Simulation summary

* TaVN2 (space group P4/mmm): PBEsol DOS near EF (about ±0.2 eV) 0.729 states/eV per atom, average Fermi velocity 4.915 10⁵ m/s
* ZrTaWSi6 (space group P2): PW91 DOS near EF (about ±0.2 eV) 0.307 states/eV per atom